First-principles data

CuInSn2P4 (I-4) by SCAN => effective mass of electrons 0.04 mₑ